First-principles data

orthorhombic GeO4PbSr in P212121 / r²SCAN / maximum thickness-shear electromechanical coupling coefficient k² 1.9 % / maximum clamped-film piezoelectric constant e_31,f 0.37 C/m² / maximum harvesting FOM (e_31,f)²/(ε_0ε_r) 0.9 GPa
tetragonal CuIn3P2Te2 in P-4m2 / r2SCAN+rVV10 and r2SCAN / maximum thickness-shear electromechanical coupling coefficient k² 0.0 % / maximum clamped-film piezoelectric constant e_31,f 0.01 C/m² / maximum harvesting FOM (e_31,f)²/(ε_0ε_r) 0 GPa